Al1 H1 N2 V1 (P$\bar{6}$m2), (0001) biaxial strain, ε = +2% by SCAN → total magnetic moment per atom 0.19 μ_B/atom
ordered Sn$_{0.5}$Ge$_{0.5}$Se (Pmc2$_{1}$), (001) biaxial strain, ε = -0.5% by LDA (remark: doubtful) → m$_{e}$* 0.18 m0
Mo2 Ta1 (Fmmm), (001) biaxial strain, ε = +1.5% by MACE-MPA-0 (machine-learned potential) → V/N 16.7 A^3/atom
ordered In$_{0.5}$Ga$_{0.5}$As (P3m1) by LDA → V/N 24.8 A^3/atom
Pb1 Se5 Zn4 (I4/mmm), at 3 gigapascals by GGA-PBE → volumetric change -4.553 %
Ce1 Te3, two-dimensional structure, under an in-plane biaxial strain of +2% by WC → largest local spin magnetic moment μ$_{spin}$ 0.651 μ_B
Au1 Br6 Cu5 (P3m1) by GFN1-xTB (tight binding) → V/N 25.5 A^3/atom
La1 Rb1 S6 Sn2 (P4/mmm), keeping the RbLaTi$_{2}$S$_{6}$ lattice by GGA-PBEsol → N(E) within ~0.2 eV of E$_{F}$ 0.150 states/eV per atom
Ag1 Cu1 Pd1 Sn1 (R3m) by GGA-PBEsol → mass per unit volume 10.34 g/cm³, mean nearest-neighbour distance 2.650 Å, unit cell dimension a 4.475 Å, unit-cell parameter c 22.04 Å, mean Pd-site bond distance (CN = 14) 2.930 Å
ordered Sn$_{0.125}$Ge$_{0.625}$Si$_{0.25}$ (P3m1), P3m1-ordered, unlike-pair fraction 20% by GGA-PBEsol → N(E) within ~0.4 eV of E$_{F}$ 0.113 states/eV per atom
CaSrSn2O6 (P4/mmm), at 8 GPa by rigid-ion Morse (force field) → softest optical mode frequency at q = 0 (negative if unstable) -179.9 1/cm
Mo1 N2 Zr1 (P$\bar{6}$m2), (10$\bar{1}$0) biaxial strain, ε = -1% by r²SCAN → unit-cell parameter c 5.642 Å, mass per unit volume 8.231 g/cm³, mean nearest-neighbour distance 2.180 Å, d$_{min}$(Mo–first shell) 2.137 Å, longest Mo bond length in the first coordination shell 2.153 Å, strain component in the direction normal to (10$\bar{1}$0) 0.859 %
ordered Si$_{0.375}$Ge$_{0.625}$ (Pmm2), (100) biaxial strain, ε = -1.5% by PET-OMat-S (machine-learned potential) (remark: without LO-TO splitting) → highest Γ-point phonon frequency 467 1/cm
ZrNbWC3 (P3m1) by GGA-PBEsol → V/N 11.2 A^3/atom
MgGa2SiO6 (P-6m2) by PBE+D2 (remark: doubtful: it includes the strain energy of another functional's geometry) → formation energy -2.04 eV/atom
NaCl-type HfC, uniaxial strain ε = +0.5% along [001] by AM05 (remark: doubtful: the differences between the cells may be largely numerical noise or rounding) → softest optical mode frequency at q = 0 (negative if unstable) 440.9 1/cm